Formula  Space group  Case  Method  Strain energy [meV per atom]  Uniaxial stress (+ tensile, − compressive) [GPa]
AuCuSn₂  P3̄m1  uniaxial [11̄00] strain of -1.5%  PET-OMAD-S (machine-learned potential)  0.898  -0.927